According to PBEsol, Pd substituting for Ru at an ⟨a⟩-type edge dislocation on the prismatic plane in Ru (P6₃/mmc) (Burgers vector 1/3⟨11-20⟩, line along [0001], glide plane (1-100), one defect per 8.5 Å of line) has a distance from Pd to its nearest atom (in the bulk) of 2.66 Å and a Löwdin charge of Pd (in the bulk) of 0.30 e.